First-principles data

With r2SCAN, we obtain for Zn2RhF8 in C2/m an electric field gradient (EFG) V_zz at zinc nuclei of -4.55 ×10²¹ V/m², an asymmetry parameter of the electric field gradient at Zn of 0.12, a Zn quadrupolar coupling magnitude of 13.4 MHz, a Zn NQR frequency ν_NQR (highest line) of 4.01 MHz, an electric field gradient (EFG) V_zz at rhodium nuclei of -22.7 ×10²¹ V/m² and an asymmetry parameter of the electric field gradient at Rh of 0.05.
Calculations on monoclinic ScTe2 in C2/m, No. 12 with r2SCAN+rVV10 yield a modulus of rigidity of 26.0 GPa, an E-modulus of 68.5 GPa, a lateral contraction ratio ν of 0.31, a D_calc of 6.28 g/cm^3, a bulk modulus of 60.9 GPa and an elastic anisotropy (universal index) of 3.3.